Calculated properties

| Crystal | Symmetry | Case | Theory | Remark | a-axis lattice thermal conductivity of a single 100 nm grain [W/m·K] | Lattice contribution to the thermal conductivity along b within one grain of size 100 nm [W/m·K] | c-axis lattice thermal conductivity of a single 100 nm grain [W/m·K] |
|---|---|---|---|---|---|---|---|
| Al8C3N4 | R-3m | at 600 K | r²SCAN | metallic, and in good metals electrons carry most of the heat; the lattice part leaves out scattering by electrons, so may be too high | 18 | 18 | 9.1 |
| scandium oxyfluoride (ScOF) | P2_1/c | calculated at 300 K | r²SCAN | - | 5.2 | 4.7 | 5.8 |